Calculated properties

Crystal	Symmetry	Functional	Formation energy per atom [eV atom⁻¹]	lab value
sigma-phase Ta₂Al	-	vdW-DF-cx	-0.23	formation enthalpy -0.118 eV/atom (298 K, Knudsen effusion mass spectrometry)
chromium sesquioxide (Cr₂O₃)	No. 167	r2SCAN+rVV10	-2.49	formation enthalpy -1139.7 kJ/mol (298 K)
CaSnSiO₅	No. 15	PBE+D3	-2.58	-
tetragonal spinel manganomanganic oxide	-	r²SCAN	-2.08	formation enthalpy -1380 kJ/mol (298 K)